Computed values

[HSE] C4H5ON2I (space group P-1): calculated minimum vertical gap between the valence and conduction bands = 4.80 eV, calculated band gap with SOC = 4.57 eV, calculated E_g^dir (with SOC) = 4.78 eV
[HSE] CsPb₂VBr₈ (space group #2): calculated minimum vertical gap between the valence and conduction bands = 2.53 eV, calculated band gap with SOC = 2.45 eV
[HSE] Ca₂ScGaS₅ (space group #36): calculated minimum vertical gap between the valence and conduction bands = 2.92 eV, calculated band gap with SOC = 2.76 eV
[HSE] MgHfPt₂Sb₂ (space group #122): calculated minimum vertical gap between the valence and conduction bands = 0.17 eV, calculated band gap with SOC = 0.07 eV, calculated E_g^dir (with SOC) = 0.07 eV